{"formula": "PtTi6Ge2", "sg": "No. 189", "case": "(10-10) slab, 18.6-Å-thick slab", "xc": "r2SCAN", "work function [eV]": 4.08}
{"formula": "Pt2HfS6", "sg": "No. 148", "case": "two-dimensional crystal, 3-layer stack", "xc": "HSE06+D3", "mean distance to the closest neighbouring atom [Å]": 2.403, "thickness excluding van der Waals radii [Å]": 14.63, "average spacing between adjacent layers [Å]": 5.938}
{"formula": "Ta8V", "sg": "I4/mmm", "case": "Hf substituting for Ta (14-fold site), 1 in 24", "xc": "PBEsol", "substitution energy [eV]": 0.34}
{"formula": "Sr2NaO6At", "sg": "No. 225", "xc": "PBEsol", "linear birefringence (e-ray index minus o-ray index)": 0.000}
{"formula": "NiRb2Cl5", "sg": "No. 107", "case": "Ba atom occupying a Rb lattice site, 1/8 substitution", "xc": "r²SCANh", "calculated largest gap near EF [eV]": 0.934, "calculated energy gap between occupied and unoccupied states [eV]": 0.326, "total spin magnetic moment of the cell [μ_B]": 5, "max. atomic spin moment ms [μ_B]": 1.422}
{"formula": "cadmium(II) telluride", "sg": "No. 62", "case": "(100) slab, 14.1-Å-thick slab", "experimental value": "CdTe (F-43m): electron affinity 4.28 eV (p-type)", "xc": "PBEsol", "EA [eV]": 4.77}
{"formula": "Ru3V2Nb3", "sg": "No. 38", "xc": "r2SCAN", "density ρ [g/cm^3]": 9.390, "mean distance to the closest neighbouring atom [Å]": 2.661, "unit-cell edge length a [Å]": 4.398, "b-axis lattice constant [Å]": 8.818, "unit cell dimension c [Å]": 6.236, "mean bond length at the V site for 8-fold coordination [Å]": 2.689}
{"formula": "Al4CaSrPo8", "sg": "No. 89", "xc": "PBEsol", "heat of formation [eV per atom]": -0.52}
{"formula": "Ni2Co2RuSi10", "sg": "No. 139", "case": "Sn atom occupying a Si lattice site (next to 2 Co, 2 Ni and 6 Si), 10% Sn doping", "xc": "SG4", "D(E) averaged from about 0.4 eV below to about 0.4 eV above EF [states/eV per atom]": 0.315}
{"formula": "W2CoPt", "sg": "I4/mmm", "case": "(100) surface, 3.8 Å film", "xc": "HSE03+SOC", "work function [eV]": 4.68}
{"formula": "ZnHgS2", "case": "thin film exposing the (110) face, ≈8-Å-thick layer, indices in the ordered crystal's lattice basis", "xc": "HSE06", "valence band maximum below the vacuum level [eV]": 6.45}
{"formula": "Zr3FeCu", "sg": "C2/m", "xc": "r2SCAN", "heat of formation [eV per atom]": 0.00}